Simulation summary

vdW-DF-cx run on rhombohedral Sm (remark: 4f moments left out) finished: site-resolved spin magnetic moment of Sm = 0.00 Bohr magnetons; vs measured: ordered moment 0.1 μB (rhombohedral, for Sm)
HSEsol run on rock-salt SmS (space group Fm-3m), explicit 4f valence electrons finished: site-resolved spin magnetic moment of Sm = 5.83 Bohr magnetons